Computed values

Crystal  Symmetry  System  expt.  Theory  Remark  Result
Ir2As  Fm-3m  -  -  DFT-r2SCAN  -  E_f -0.05 eV per atom
NbTlO2F2  Cc  -  -  DD-RSH-CAM with spin-orbit coupling  -  calculated band gap 5.62 eV
Zn13Cd3O16  Pmm2  temperature: 300  -  DFT-r2SCAN  -  κ_ph ∥ c (300 K, BTE, r2SCAN) 4.49 W/(m K)
Cu5Ca  P6/mmm  -  -  DFT-PBEsol  -  electrical resistivity at 300 K 5.3 μΩ·cm
BaAg4Zn  P-6m2  (11-21) surface  -  DFT-r2SCAN  -  surface energy σ 0.71 J/m2
BiY4O4Te  P4/mmm  (102) slab  -  DFT-r2SCAN  -  work function Φ 3.80 eV
NbSc  Pm-3m  (310) slab  -  DFT-r2SCAN  perhaps lowered by a distortion  surface energy σ 1.58 J/m2
VTaO5  Cc  -  -  r2SCAN+U+rVV10  -  density ρ 6.71 g/cc; energy relative to the most stable decomposition products 34 meV per atom
Bi17Te2  R-3m  -  -  r2SCAN+rVV10  -  E_f -0.04 eV per atom
rhombohedral GeSe  R3m  wavelength: 1800, thickness: 2500, diameter: 30, bias: 5, gap: HSE06, bands: semilocal  -  HSE06, with r2SCAN's spin-orbit correction  -  calculated energy gap of the photodiode's absorbing layer 0.60 eV
KAl3SnP4  P3m1  -  -  DFT-HSE06  -  calculated minimum vertical gap between the valence and conduction bands 2.04 eV
AlCa3N  Pm-3m  (211) slab  -  DFT-r2SCAN  -  surface energy σ 0.71 J/m2
RuTcSc2  Fm-3m  -  -  Meep, on r2SCAN  -  extinction ratio of the wire-grid polariser at a wavelength of 365 nm 36.2 dB; WGP transmittance at 365 nm 64 %
ZnAg2GeS4  I-42m  -  band gap = 2.5 eV (tetragonal)  DFT-HSE06  -  calculated minimum vertical gap between the valence and conduction bands 1.72 eV
InLi3P2  I-42d  -  -  DFT-HSE06  -  E_f -0.68 eV per atom
Cu2ZnAl  P4/mmm  -  -  phonons alone in r2SCAN, at 300 K  -  electron mean free path λ at 300 K (r2SCAN) 21.0 nm